Computed values

When chalcopyrite AgAlSe2 in I-42d is calculated with r2SCAN+rVV10, the energy to give off solid Se is 0.74 eV per atom and the mass that the first step gives off as Se is 13.5 %.